DFT results

| Crystal | Case | Method | Remark | Migration barrier over 10 Å from the lowest-energy site [eV] |
|---|---|---|---|---|
| an extra Ga atom in amorphous SiBCN with 8% H | charge +1, mean over cells | r2SCAN+rVV10 on r2SCAN geometries | not checked against measurements; the glass is a bond-switching model; the guest binds to a flaw of the glass in some cells; may be too low, as a lower state was found; a lower path may be missing | 2.30 |